First-principles data

At the hybrid DFT (HSE06) level, PdPt2Bi2 in No. 166 shows an E_f of -0.4 eV/atom. At the DFT-PBEsol level, MgGeS3 in No. 148 shows an E_f of -0.7 eV/atom. According to MACE-MPA-0 (machine-learned potential), Pb3SnO6 in No. 148 has an E_f of -1.3 eV/atom. According to hybrid DFT (HSE06), GaAlPN in No. 156 (remark: doubtful: it includes the strain energy of another functional's geometry) has an E_f of -0.4 eV/atom.